Calculated properties

Within PET-OMAD-S (machine-learned potential), ordered CdAl1.5Ga0.5S4 (space group C2, no. 5) ((010)-plane biaxial strain: +4.5%) is found to have a V/N of 22.8 Å^3/atom.
Within MS2, PbLaLiP2 (space group Pmmm, no. 47) (remark: doubtful: it includes the strain energy of another functional's geometry) is found to have a formation energy of -0.73 eV atom⁻¹.
Within PET-MAD-S 1.6+D3(BJ) (machine-learned potential), ZrGe2SiO8 (space group Cmmm) (+1.6% biaxial strain in the (001) plane, other dimensions held) is found to have a strain energy per atom of 7.380 meV per atom and an average of the two in-plane principal stresses (tension taken as positive) of 7.190 GPa.
copper metasilicate (space group Ibam, no. 72) was studied in mBJ, where its magnetization M equals 0.20 μB/atom.
Ti4O5 (space group I4/m, no. 87) (under 6 GPa) was studied in PET-OMAD-S (machine-learned potential), where its V/N equals 9.5 Å^3/atom.
Within PBEsol, ZnCd2Mg3Se6 (space group P1, no. 1) (Cm ordered phase, 40% dissimilar pairs) is found to have a lattice constant a of 4.199 Å, a b lattice parameter of 8.041 Å, a cell parameter along the c axis of 9.990 Å, a D_calc of 4.424 g/cm3 and an average nearest-neighbour interatomic distance of 2.537 Å.
Within PBE, B2 cesium iodide is found to have a bulk modulus K of 15 GPa. Experiment gives it a bulk modulus of 12.9 GPa (CsCl structure, 298 K, from single-crystal elastic constants).
Within PBEsol, Bi2V3Sc3 (space group Amm2, no. 38) (remark: doubtful: it includes the strain energy of another functional's geometry) is found to have a formation energy of 0.04 eV atom⁻¹.